Computed values

Compound & Symmetry & Method & Result \\
\hline
tetragonal CdP₂ & No. 98 & G0W0@r2SCAN (with r2SCAN's spin-orbit coupling added) & calculated least direct gap by G0W0 with spin-orbit coupling 2.17 eV; calculated excess of the least direct gap over the band gap by G0W0 with spin-orbit coupling 0.72 eV \\
orthorhombic LuNiC₂ & No. 38 & r2SCAN meta-GGA & calculated band gap 0.00 eV \\